Computed values

Calculations on an O atom (bonded to 2 In and 1 Zn; to 3 In and 1 Zn without the defect; 3.77 Å from the defect) at an O vacancy (charge 0; the missing O was bonded to 2 In and 1 Ga; nearest metals In at 1.9 Å, In at 2.0 Å, Ga at 2.9 Å, Zn at 3.9 Å and Zn at 4.0 Å) in low-density amorphous structure of InGaZnO4 at 5.53 grams per cubic centimetre with LAK on r²SCAN geometries (remark: such values missed their lab check; a learned potential made the glass) yield a quadrupole coupling C_Q of ¹⁷O of 5.38 MHz.